Calculated properties

formula & symmetry & system & method & remark & result \\
\hline
t-HfO$_2$ (001) slab in vacuum (P42/nmc, 8 cation layers) & - & indexed on a 3.6 × 3.6 × 5.2 Å cell, with 2 × (O replaced by 2 F) on each face per 25 Å² cell & one-shot HSE06 on r2SCAN+rVV10 orbitals and geometries & not checked against measurements; it may have no barrier to the lower form; only metastable; the k-mesh can miss a band edge & electron affinity (from the bulk band edge, mean of both faces) 3.14 eV \\
gaseous Fe(CO)5 & - & name: pentacarbonyliron & ωB97M-V//ωB97X-D3(BJ) & - & Fe 3d share of the extra electron's orbital in the fragmented anion 51 %; C 2p share of the extra electron's orbital in the fragmented anion 25 %; O 2p share of the extra electron's orbital in the fragmented anion 17 %; root-mean-square radius of the extra electron's orbital in the fragmented anion 1.7 Å \\
Ta-site In in amorphous Ta$_4$N & - & mean over sites & r²SCAN & not checked against measurements; a learned potential made the glass; only 2 sites gave a value; sites were chosen for an easy hop of the host's atom & binding energy to a neighbouring Ta vacancy (positive if they attract) 0.18 eV; barrier to hop into a neighbouring Ta vacancy 0.76 eV; activation energy of the vacancy hop relative to Ta's own (barrier difference less binding) -0.48 eV \\
a-La$_2$Si$_2$O$_7$ & - & reaction La-O + HCl → La-Cl + H-O of one molecule with one La-O bond, lowest found in a search over such bonds & r2SCAN on r2SCAN+rVV10 geometries & the same calculation in r2SCAN+rVV10 missed its lab check on reaction energies; a learned potential made the glass; the search is unsure in glasses with a metal; the attacked bond doesn't fully break & reaction energy (from the free gas and the empty glass, negative if favourable) -1.58 eV \\
a 6-layer stack of WS2 in AbA CaC AbA BcB CaC AbA stacking & - & sites lettered from the bottom, anions in capitals & rev-vdW-DF2 & not checked against measurements & valence band maximum relative to the vacuum above -5.453 eV; conduction band minimum relative to the vacuum above -4.461 eV \\
bare (110) face of InP & - & surface P atom (bonded to In, and to 3 O of the adsorbate; 0.5 Å above the adsorbate-free surface's top heavy atom) beside reacted RuO4 (split into O3Ru (on In and P) and O (on In and P)), coverage 0.68 per nm² & r2SCAN ΔSCF on r2SCAN+rVV10 geometries & its lab check passed, but had no case like this; other products may be lower & core-level P 2p3/2 binding energy (from the vacuum level of the adsorbate-free surface, calibrated to one measured line) 137.32 eV; core-level P 2p3/2 binding-energy shift (relative to the substrate's own line) 4.00 eV; initial-state part of the P 2p3/2 shift (relative to the substrate's own line) 2.70 eV; final-state (screening) part of the P 2p3/2 shift (relative to the substrate's own line) 1.30 eV \\
amorphous In-Ga-Zn-O (In:Ga:Zn = 4:1:1) & - & O atom (neighbours In at 2.16 Å (which has 6 O), In at 2.16 Å (6 O), In at 2.23 Å (6 O), In at 2.24 Å (6 O)), defect-free, quenched sample 7, 1 eV broadening, energy scale calibrated to ZnO's measured peak & r2SCAN with a full core hole & such values missed their lab check; a learned potential made the glass & onset of the O K-edge absorption (where the cross-section reaches 0.25 Mb) 531.75 eV; centroid of the O K-edge absorption (over 528 to 548 eV) 538.05 eV; peak energy of the O K-edge absorption (1st of 2 peaks) 533.1 eV; peak energy of the O K-edge absorption (2nd of 2 peaks) 537.9 eV \\
reaction Al(hfac)Cl* → AlCl* + hfac* on Al/Cu-terminated η2-CuAl(001) (axes b < c < a) & - & hfac: hexafluoroacetylacetonate & rev-vdW-DF2 & this method missed its lab check; the saddle has no imaginary mode on a rigid slab; the barrier may be too low, as DFT didn't follow the whole path & activation barrier from the adsorbed reactant 1.72 eV \\
amorphous indium zinc oxide with an atomic In:Zn ratio of 1:2 & - & O atom (bonded to 2 In and 2 Zn; 3.99 Å from the defect) at interstitial H (charge +1; as a hydroxyl; nearest metals Zn at 2.5 Å, Zn at 2.6 Å, Zn at 2.6 Å, Zn at 2.7 Å and Zn at 2.9 Å) & HSE06 on r2SCAN geometries & such values missed their lab check; a learned potential made the glass & quadrupole coupling C_Q of ¹⁷O -2.01 MHz \\
CHCCH(CH)O adsorbed on the Ir (100) facet & - & - & rev-vdW-DF2 & this method missed its lab check & formation energy (against CH4(g), H2O(g) and H2(g)) 3.90 eV \\
amorphous indium gallium oxide with an atomic In:Ga ratio of 1:2 & - & O atom (bonded to 3 Ga at 1.86 to 1.92 Å), defect-free, quenched sample 8 & HSE06 on r2SCAN geometries & such values missed their lab check; a learned potential made the glass & quadrupole coupling C_Q of ¹⁷O 6.18 MHz \\
molybdenite (moly disulfide) & P6$_3$/mmc, no. 194 & fluorine-oxygen pair (F$_{S}$–O$_{S}$), 2H polytype, at the measured lattice, charge -1, atom: Mo with 1 O at 2.06 Å, 1 F at 2.14 Å and 4 S at 2.38 to 2.41 Å, 2.1 Å from the defect & PBEsol ΔSCF on r2SCAN geometries & such values missed their lab check, which had only other elements; less sure, as charge may have moved towards the hole & core-level Mo 3d binding-energy shift (relative to the perfect crystal) -0.15 eV \\
amorphous indium zinc oxide with an atomic In:Zn ratio of 1:1 & - & O atom (bonded to 2 In and 1 Zn; to 3 In and 1 Zn without the defect; 3.60 Å from the defect) at interstitial H (charge -1; as a hydroxyl; nearest metals Zn at 2.4 Å, Zn at 2.5 Å, Zn at 2.6 Å, Zn at 2.8 Å and In at 3.3 Å) & LAK on r2SCAN geometries & such values missed their lab check; a learned potential made the glass; it may ionize in a larger cell; metals trap two of the electrons, and in HSE06 such forms are almost never as stable as charge +1; the sign means little, as η is near 1 & quadrupole coupling C_Q of ¹⁷O -3.52 MHz \\
Ti diffusion in the Σ9 symmetric tilt grain boundary of fcc Rh with (221) boundary plane and [1-10] tilt axis & - & - & GGA-PBEsol & the same calculation in r2SCAN missed its lab check & segregation energy from its most stable site in bulk Rh (negative if bound) -0.18 eV \\
V_O near the orthorhombic HfO$_2$(100)/amorphous Al$_2$O$_3$ interface & - & 0.1 Å into the orthorhombic HfO2 from interface 2, at a site bonded to 1 Al + 2 Hf & HISS & one site in one model; a metastable level in HSE06; includes a wider rearrangement of the stack; the same calculation in HSE06 missed its lab check & transition level above valence band of orthorhombic HfO2 (-1/-2) 6.09 eV \\
5-atom antimony cluster supported on clean CoSi$_2$(111) with Si-Co-Si trilayer termination & - & lowest flat-lying form & r2SCAN+rVV10 & - & shortest Sb-Sb distance within the cluster 2.98 Å; shortest distance to a surface Co atom 2.59 Å; net Bader charge on the cluster 0.51 e; net Hirshfeld spin moment on the cluster 0.0 μB; adhesion energy against the free cluster frozen in this shape (positive if bound) 12.35 eV \\
gas-phase ligand exchange between MoOCl$_4$ and Ga(CH$_3$)$_3$ to form MoO(CH$_3$)Cl$_3$ and Ga(CH$_3$)$_2$Cl & - & - & CCSD(T)//ωB97X-D3(BJ) & not checked against measurements & reaction enthalpy at 298 K -64.9 kJ/mol \\
hydroxyl-covered (0001) face of alpha-Al$_2$O$_3$ with 15.3 bridged OH groups/nm² & - & band of the antisymmetric C-H stretch of CH3 bonded to C (2 modes per cell) at the reacting site after the step O-H* + Ru(EtCp)2 → O-Ru(EtCp)* + EtCpH, 1.4 nm² cell & rev-vdW-DF2 & such values missed their lab check in r2SCAN+rVV10; the product may have lower forms & harmonic wavenumber (intensity-weighted mean) 3001 cm-1 \\
amorphous In-Ga-Zn-O (In:Ga:Zn = 3:1:1) & - & O atom (bonded to 3 In and 1 Zn; to 3 In without the defect; 3.10 Å from the defect) at an O vacancy holding one H (charge -1; as H on metal; the missing O was bonded to 4 In; nearest metals In at 2.1 Å, In at 2.1 Å, In at 2.5 Å, In at 2.6 Å and In at 2.8 Å) & r²SCAN & such values missed their lab check; a learned potential made the glass; it may ionize in a larger cell; metals trap two of the electrons, and in HSE06 such forms are almost never as stable as charge +1 & quadrupole coupling C_Q of ¹⁷O 4.41 MHz; field-gradient asymmetry η 0.77 \\
aqueous F⁻-induced Si–Si bond cleavage in SiH$_3$–SiH$_3$, a cluster model for silicon & - & 2 further explicit waters, etchant at 1 mol/L, associative path & r2SCAN-D4/SMD//B3LYP-D4 & this method missed its lab check; rough, as its top isn't a saddle & Gibbs energy barrier at 25 °C (largest rise from the reactants or any minimum reached first) 79.5 kJ/mol; log10 of the Eyring rate per bond in s⁻¹ (25 °C, 1 mol/L of etchant) -1.1 \\
Ni & Fm-3m & In migration by the vacancy mechanism, path: the lowest for long-range travel, on Ni's site, paired with a vacancy of Ni & GGA-PBEsol & - & migration barrier 1.34 eV \\
α-Ga$_2$O$_3$ (R-3c) doped with Ge on 6.25% of the Ga sites (2.6×10²¹ cm⁻³) & - & periodic array of neutral dopants, at the undoped r2SCAN lattice, no spin-orbit coupling & r²SCAN & the same calculation in HSE06 missed its lab check & calculated change in the band gap on doping (between the host-like band edges) -0.195 eV \\
gas-phase ligand exchange between B(CH$_2$CH$_3$)$_2$(CH$_3$) and Zn(C$_2$H$_5$)$_2$ to form B(CH$_2$CH$_3$)$_3$ and Zn(C$_2$H$_5$)(CH$_3$) & - & - & PW6B95-D3(BJ)//ωB97X-D3(BJ) & not checked against measurements & reaction enthalpy at 298 K -11.7 kJ/mol \\
hexagonal niobium disilicide (NbSi$_2$) & P6$_2$22, no. 180 & oxygen diffusing interstitially, in the fastest direction, within the (001) plane, under 1 bar of O2, as if the solution stayed dilute and no compound formed & r2SCAN+rVV10 + harmonic transition-state theory on rescaled r2SCAN geometries and vibrations & not checked against measurements; reaching this path from the most stable site may cost more; beyond the dilute limit, so only a formal value & log10 of the permeability in atoms/(m s) (100 °C) 16.1; log10 of the permeability in atoms/(m s) (400 °C) 16.5 \\
loss of one H atom from adsorbed CH$_3$CH(CH$_3$)OH to the Ru(0001) surface, leaving CH$_3$CH(CH$_3$)O* and H*, at a PF$_3$ precoverage of 2.9 per nm² & - & 1.02 nm² cell & harmonic transition-state theory on rev-vdW-DF2 & this method missed its lab check on clean surfaces' barriers; any barrier to entering the layer is left out; may be too fast, as any rise to the separated fragments isn't counted & log10 of the reaction probability per collision from the gas (300 °C, if the layer doesn't block it) -0.2 \\
regular Si atom (as a self-trapping site) near the interface of SiO2 on the polar faces of 4H-SiC & - & 5.3 Å into the amorphous SiO2 from interface 2, the C face, (000-1), of 4H-SiC against SiO2, at a site bonded to 4 O & HSE06 & one site in one model; shallow levels aren't counted & stable charge across the gap of 4H-SiC 0.00 e \\
amorphous In-Ga-Zn-O (In:Ga:Zn = 2:1:3) & - & Zn atom (bonded to 5 O at 1.94 to 2.50 Å), defect-free, quenched sample 4 & HSE06 on r2SCAN geometries & such values missed their lab check; a learned potential made the glass; the sign means little, as η is near 1 & quadrupole coupling C_Q of ⁶⁷Zn 18.4 MHz \\
trigonal tungsten hemicarbide (W$_2$C) & P-31m, no. 162 & nitrogen diffusing interstitially, at rest N takes a site of C and pushes that atom out, at the highest saddle for diffusion in three dimensions, N next to 6 W and 1 C, host C displaced off the lattice sites & r²SCAN & - & vibrational energy ħω of N in the fixed host (lowest of three modes) 58 meV; vibrational energy ħω of N in the fixed host (middle of three modes) 65 meV; vibrational energy ħω of N in the fixed host (highest of three modes) 65 meV \\
the reaction Hf(cyclo[CCHCHCHCH])(NH)* → Hf(NH)* + cyclo[CCHCHCHCH]* on Hf/N-terminated HfN(100) & - & - & RPBE//rev-vdW-DF2 & this method puts whole depositions too far uphill & reaction energy (each species adsorbed separately) 1.71 eV \\
A-lanthanum sesquioxide & - & chromium-on-lanthanum substitution (Cr$_{La}$), net spin 2 μB at charge +1 and 3 μB at charge 0 & HISS & such values missed their lab check & relaxation energy (charge +1, from the geometry of charge 0) 1.76 eV; Huang Rhys factor (charge +1, from the geometry of charge 0) 39; effective phonon energy (charge +1, along the +1/0 configuration coordinate) 42 meV; relaxation energy (charge 0, from the geometry of charge +1) 1.82 eV; Huang Rhys factor (charge 0, from the geometry of charge +1) 45; effective phonon energy (charge 0, along the +1/0 configuration coordinate) 38 meV \\
Cu on Si's site near the interface of pseudomorphic Si0.75Ge0.25 on Si(001) & - & 2.0 Å into the Si0.75Ge0.25 from interface 1, at a site bonded to 4 Si & HSE06 & one site in one model; this method missed its lab check & isotropic Cu-63 hyperfine coupling of the atom with the most spin (charge state 0) -56.5 MHz \\
magnesium-doped HfO$_2$, antipolar orthorhombic phase (Pbca), 6.25% of cation sites doped, 3.12% of oxygen sites vacant as compensation & - & clamped to the polar phase's (111) plane at +2% biaxial strain, in its own lowest orientation, one quasi-random Hf30Mg2O62 cell & HSE06 on r2SCAN+rVV10 geometries & not checked against measurements & calculated band gap (counting any defect levels) 5.53 eV \\